An In atom (neighbours O at 2.04, 2.07, 2.12, 2.17 and 2.18 Å; nearest metal Zn at 2.98 Å; 2.54 Å from the defect) at interstitial H (charge +1; as a hydroxyl; nearest metals Ga at 2.5 Å, In at 2.5 Å, In at 2.5 Å, Zn at 2.7 Å and In at 3.3 Å) in amorphous multicomponent oxide with In, Ga and Zn cations in a mole ratio of 4:1:1 was studied in HSE06 ΔSCF on r²SCAN geometries (remark: not checked against measurements; a learned potential made the glass; without the cell's charged background, about 0.2 eV higher per unit of positive charge), where its ΔBE(In 3d) relative to the In mean in the defect-free film equals 0.35 eV.
An In atom (neighbours O at 2.04, 2.12, 2.16, 2.20, 2.27 and 2.36 Å; nearest metal Ga at 3.11 Å) in amorphous InGaZnO₄ quenched at 270 K/ps (pristine structure from quench run 5) was studied in r²SCAN ΔSCF (remark: not checked against measurements; a learned potential made the glass), where its ΔBE(In 3d) relative to the In mean in the defect-free film equals -0.19 eV.